Compound & Space group & Functional & Calculated band gap [eV] \\
\hline
BaSr₃Te₂Se₂ & R3̄m & DFT-HSE06 & 2.41 \\
Al₄SnSb₂Te & P4̄2m & DFT-r2SCAN & 0.86 \\
Li₂BiNbO₆ & R3 & DFT-HSE06 & 2.91 \\
Ba₃Sc₂H₆O₃ & R3̄c & DFT-HSE06 & 3.63 \\